Simulation summary

Compound, Symmetry, System, Theory, Remark, Result
SrPbRu2O6, Amm2, -, PBE, -, density of states within about 0.2 eV of the Fermi level 0.548 states/eV per atom
Ag6InSn, P4/mmm, -, LDA, -, density of states within about 0.2 eV of the Fermi level 0.309 states/eV per atom
LiMnS2, R-3m, under biaxial strain of -2.25% in the (10-10) plane, PBEsol, not the ground state, density of states within about 0.2 eV of the Fermi level 0.457 states/eV per atom; mean Fermi velocity 3.223 10⁵ m/s; spin polarisation near the Fermi level 70.49 %; largest spin moment on one atom 3.666 μB
AgAuCu2Sn4, P3m1, -, LDA, -, density of states within about 0.2 eV of the Fermi level 0.374 states/eV per atom
ZnSiBi2, P4/mmm, -, PBE+SOC, -, density of states within about 0.2 eV of the Fermi level 0.522 states/eV per atom
Si4C3Ge, P3m1, P = 3 GPa, PBE, -, density of states within about 0.2 eV of the Fermi level 0.232 states/eV per atom
antiperovskite Ca3GeN, -, -, PBEsol, -, density of states within about 0.2 eV of the Fermi level 0.746 states/eV per atom
Mn2OSe, C2, lattice fixed to that of Cu2OSe, PBE, -, density of states within about 0.2 eV of the Fermi level 1.040 states/eV per atom; mean Fermi velocity 1.988 10⁵ m/s; spin polarisation near the Fermi level 1.98 %; largest spin moment on one atom 3.053 μB
WNb3, R-3m, lattice fixed to that of WMo3, PBEsol, -, density of states within about 0.2 eV of the Fermi level 0.932 states/eV per atom; mean Fermi velocity 6.465 10⁵ m/s
ordered Ga0.5Al0.5As, P-3m1, -, PBEsol+D3(BJ), -, density of states within about 0.2 eV of the Fermi level 0.373 states/eV per atom; mean Fermi velocity 7.136 10⁵ m/s
TaTe2, R-3m, -, PBE+D3(BJ), -, density of states within about 0.2 eV of the Fermi level 0.639 states/eV per atom; mean Fermi velocity 5.024 10⁵ m/s
ordered Sn0.25Ge0.75, P3m1, under biaxial strain of +0.5% in the (11-20) plane, LDA, -, "density of states within about 0.2 eV of the Fermi level 0.092 states/eV per atom; energy relative to the unstrained cell 0.413 meV/atom; mean in-plane stress, positive in tension 0.667 GPa"
CaLaTa2O6, Fm-3m, -, revPBE, -, density of states within about 0.2 eV of the Fermi level 0.340 states/eV per atom
B2 NiAl, Pm-3m, P = 1.5 GPa, r2SCAN, -, density of states within about 0.2 eV of the Fermi level 0.403 states/eV per atom; mean Fermi velocity 7.132 10⁵ m/s
Pd2GeAl, C222, lattice fixed to that of Pd2GeSi, LDA, -, density of states within about 0.2 eV of the Fermi level 0.461 states/eV per atom; mean Fermi velocity 5.714 10⁵ m/s
CoNiCuAl, F-43m, -, PBEsol, not the ground state, density of states within about 0.2 eV of the Fermi level 1.217 states/eV per atom; mean Fermi velocity 2.250 10⁵ m/s; spin polarisation near the Fermi level -58.27 %; largest spin moment on one atom 0.804 μB
Cu3GeO4, Cm, -, rVV10, -, density of states within about 0.2 eV of the Fermi level 0.703 states/eV per atom; spin polarisation near the Fermi level -3.42 %; largest spin moment on one atom 0.384 μB
V2Te3, R-3, under biaxial strain of -1% in the (0001) plane, optB86b-vdW, -, density of states within about 0.2 eV of the Fermi level 1.065 states/eV per atom; spin polarisation near the Fermi level 81.38 %; largest spin moment on one atom 2.003 μB
TiCoGe2Si2, R3m, -, WC, -, density of states within about 0.2 eV of the Fermi level 0.378 states/eV per atom
Li3N-type Na3N, -, -, r2SCAN, doubtful, density of states within about 0.2 eV of the Fermi level 0.071 states/eV per atom
CoRuCuAl, I-4m2, -, PBEsol, -, density of states within about 0.2 eV of the Fermi level 0.996 states/eV per atom; mean Fermi velocity 2.256 10⁵ m/s; spin polarisation near the Fermi level -18.79 %; largest spin moment on one atom 1.228 μB
SnMoSe4, P3m1, -, MS2, doubtful, density of states within about 0.2 eV of the Fermi level 0.257 states/eV per atom
sederholmite (NiSe), -, under biaxial strain of +2% in the (0001) plane, PBE, -, "density of states within about 0.2 eV of the Fermi level 0.768 states/eV per atom; energy relative to the unstrained cell 7.334 meV/atom; mean in-plane stress, positive in tension 3.718 GPa"
TaGe, P63/mmc, -, PBEsol, -, density of states within about 0.2 eV of the Fermi level 0.838 states/eV per atom; mean Fermi velocity 3.909 10⁵ m/s